AlRu [Pm-3m], unsupported 1.04-nm-thick nanosheet with (100) faces, made, thickness 7 atomic layers, two Al-terminated surfaces, T = 300 K, I ∥ [011]; PBEsol + non-self-consistent spin-orbit coupling on rescaled r²SCAN geometries (remark: not checked against measurements); ballistic conductance per width: 10.3 G₀/nm; ballistic conductance per cross-sectional area: 0.766 ×10¹⁵ S/m²; ratio to the bulk's ballistic conductance per area: 0.573; ratio to the bulk's conductivity (at the same constant relaxation time): 0.580
Mo_6 on single-layer WS2, unreacted with the surface; r²SCAN+rVV10 (remark: this method missed its lab check; the program warned about an electronic state); energy of the heaped or upright form less the flat-lying form: -2.44 eV
Si_3≡Si• defect near the interface of the HfO2/SiO2/Si(001) stack, 0.6 Å into the Si from interface 4, the lower (001) face of Si against SiO2, total charge 0, reaction: Si• + H2O → Si-OH + H; r2SCAN meta-GGA (remark: one path at one site in one model; the released atom ends up bonded, not free; not checked against measurements); forward barrier: 1.13 eV; reverse barrier: 0.88 eV; reaction energy (final less initial state): 0.25 eV
a-InGaZnO (In:Ga:Zn = 2:1:2), O atom (neighbours Ga at 1.88 Å (which has 3 O), Ga at 1.88 Å (5 O), Zn at 2.32 Å (5 O), In at 2.51 Å (5 O); 3.17 Å from the defect) at an O vacancy (charge +1; the missing O was bonded to 1 In and 2 Ga; nearest metals Ga at 1.6 Å, Ga at 2.0 Å, In at 2.5 Å, Zn at 3.4 Å and Zn at 3.5 Å); r2SCAN meta-GGA (remark: a learned potential made the glass; the structure isn't a minimum in HSE06; it may ionize in a larger cell; this form is never the stable one in HSE06); net s spin on the atom (in its PAW sphere): 0.004 electrons; net p spin on the atom (in its PAW sphere): 0.050 electrons
hydroxylated (0001) surface of α-Al2O3 at a bridging OH coverage of 15.3 nm⁻², band of the bend of OH bonded to two Al (the 3rd highest in wavenumber of 3 such; one mode per cell) at the reacting site before the step O-H* + SiMe2(NMe2)2 → O-SiMe2(NMe2)* + HNMe2, computational cell 1.4 nm² in area; DFT (PBEsol) (remark: such values missed their lab check in r2SCAN+rVV10; less sure, as it couples to atoms that were held); harmonic wavenumber: 738 cm-1
solid Ga(C7H9N)Cl2H (C7H9N has SMILES Cc1cncc(C)c1), molecular crystal, space group P21/c, 4 formula units per primitive cell; rev-vdW-DF2 (remark: this method missed its lab check on differences between like compounds; probably too high, as the crystal has no thermal expansion or disorder); sublimation entropy at 298 K and 1 bar: 224 J/(mol K)
amorphous gallium-zinc oxide (5:1 Ga:Zn), O atom (bonded to 3 Ga and 1 Zn; 2.80 Å from the defect) at an O vacancy (charge +2; the missing O was bonded to 1 Ga and 2 Zn; nearest metals Ga at 2.3 Å, Zn at 2.9 Å, Ga at 2.9 Å, Zn at 2.9 Å and Ga at 3.3 Å); LAK on r²SCAN geometries (remark: such values missed their lab check; a learned potential made the glass); quadrupole coupling C_Q of ¹⁷O: 3.38 MHz
the reaction SiClF3* → SiClF2* + F* on Si-terminated NiSi2(111); optB88-vdW//rev-vdW-DF2 (remark: the same calculation in rev-vdW-DF2 missed its lab check); activation barrier from the adsorbed reactant: 0.92 eV; energy of the transition state relative to the gas-phase reactant: 0.58 eV
bulk solid phase of InF3 [R-3c], etch reaction InF3(s) + 2 CH4(g) → InF(CH3)2(g) + 2 HF(g); RPBE//r²SCAN+rVV10 (remark: only r2SCAN+rVV10 has a lab check's verdict); overall reaction energy per atom removed: 3.25 eV
V2AlC MAX phase [P63/mmc], r2SCAN structure; r²SCAN + Boltzmann transport with a constant relaxation time (remark: this method missed its lab check on Hall coefficients for a constant mean free path; a component's sign depends on the scattering that is assumed; so anisotropic that a polycrystal's value can lie far from the mean); ordinary weak-field Hall coefficient at 295 K (negative if electron-like) (field along a): -2.41 ×10⁻¹⁰ m³/C; ordinary weak-field Hall coefficient at 295 K (negative if electron-like) (field along c): 0.173 ×10⁻¹⁰ m³/C; ordinary weak-field Hall coefficient at 295 K (negative if electron-like) (averaged over directions): -1.55 ×10⁻¹⁰ m³/C
amorphous Si3N4 with 4.3 NH2 and 4.3 NH per nm², reaction N-H* + HfCp2Cl2 → N-Hf(C5H5)2Cl* + HCl (HfCp2Cl2 = dichlorobis(cyclopentadienyl)hafnium) at a full inhibitor layer of acetic acid (bound by AcOH + NH2* → C2H3O2* + NH3; 4.3 per nm²), 1.16 nm² cell; rev-vdW-DF2//r²SCAN+rVV10 (remark: not checked against measurements; a spectator ligand has slipped on or left its metal; its edge-sharing tetrahedra may be unusually reactive; one patch of a glass that a learned potential made; the slab has a lower form); reaction energy (from the separated reactants to the adsorbed products): 2.71 eV
amorphous SiO2 with 4.1 OH per nm², (2,4-dimethylpentadienyl)(ethylcyclopentadienyl)ruthenium adsorbed on a full inhibitor layer of (dimethylamino)trimethylsilane (bound by SiMe3(NMe2) + H* → SiC3H9* + C2H7N; 2.8 per nm²), 1.45 nm² cell, gas at 10 Pa; transition-state theory on ωB97M-V//r²SCAN+rVV10 (remark: not checked against measurements; one patch of a glass that a learned potential made; the slab has a lower form; with estimated vibrations); log10 of the equilibrium fractional coverage by the intact molecule, ignoring reactions (250 °C): -8.7